According to PBEsol, a neutral Gd-on-Al antisite in GdAlO3 in R-3c (40-atom cell) has an avg. 1NN radial relaxation around the defect (+ outward, − inward) of 0.227 angstrom and a maximum displacement of a host atom from its unrelaxed position of 0.311 angstrom.
At the r2SCAN+rVV10 level, BeZnSe2 in Pmc21 shows a theoretical widest gap in the density of states around E$_F$ of 2.893 eV and a theoretical E$_{LUMO}$ − E$_{HOMO}$ of 2.893 eV.
According to r2SCAN, a neutral missing gallium atom (site 3 of 4) in Ga$_2$Al$_2$N$_3$As in P1 (32-site supercell, all Δμ = 0 relative to the elemental phases) has an E$_{form}$ of 0.4 eV.
According to PBEsol, niobium on the ruthenium site in Sr$_3$CoRuO$_6$ in R$\bar{3}$c (sublattice concentration 1/4) has a substitution energy of -5.4 eV.
At the HSE06 level, Pu$_2$Zn$_3$Pd in R$\bar{3}$m (remark: not the ground state; doubtful: it includes the strain energy of another functional's geometry) shows a ΔE$_{mix}$ vs. Fd$\bar{3}$m PuZn$_2$ and Fd$\bar{3}$m PuPd$_2$ of -138.7 meV atom⁻¹.
According to MS0, a (100)-oriented surface of TiRuSi in Pnma (12.1 Å thin film) has a theoretical band gap E$_g$ of 0.0 eV.
According to LDA, neutral iron on the germanium site (site 2 of 3) in MgFe$_6$Ge$_6$ in P6/mmm (39-atom host supercell) has a D(E) averaged from about 0.4 eV below to about 0.4 eV above E$_F$ of 0.711 states/eV per atom, a spin polarization near the Fermi level of -27.09 %, a total magnetization of the cell of 37.26 μB and a largest on-site spin moment of 3.028 μB.
At the LDA level, the (11-20) surface of PdAu2 in R-3m (4.3 Å film) (remark: doubtful: it includes the strain energy of another functional's geometry) shows a surface energy of 2.0 J/m².
According to PBEsol, the (101) surface of CoNi5 in P4/mmm (4.8 Å film) has a surface energy of 2.7 J/m².
At the AM05 level, a neutral missing strontium atom (4-fold site) in Sr$_3$Ta$_2$O$_8$ in R$\bar{3}$m (52-atom host supercell) shows a theoretical widest gap in the density of states around E$_F$ of 4.326 eV.
According to LAK, a (100)-oriented surface of GaAlSb$_2$ in Pmn2$_1$ (17.3 Å thin film) has a theoretical minimum direct energy gap of 1.375 eV.
At the HSE06 level, neutral calcium on the manganese site in SrCaMnO$_4$ in I4mm (28-site supercell, all Δμ = 0 relative to the elemental phases) (remark: doubtful: it includes the strain energy of another functional's geometry) shows an E$_{form}$ of 4.7 eV.
At the MS1 level, BeHgZnTe$_3$ in Imm2 shows a harmonic average of the effective mass of holes over crystal directions of 0.191 mₑ.
At the PET-MAD-S 1.6 (machine-learned potential) level, HfMoSi$_4$ in P4/mmm shows a B$_0$ of 153 GPa.
According to r2SCAN, a neutral Al vacancy (next to 1 As and 3 P) in Al8P6AsSb in Amm2 (32-atom cell) has an avg. 1NN radial relaxation around the defect (+ outward, − inward) of -0.015 angstrom and a maximum displacement of a host atom from its unrelaxed position of 0.296 angstrom.
According to GW (G0W0 from PBEsol), a sheet of Zr2Sn2S7Se in Pm (1 layer) has a theoretical band gap E$_g$ of 1.5 eV.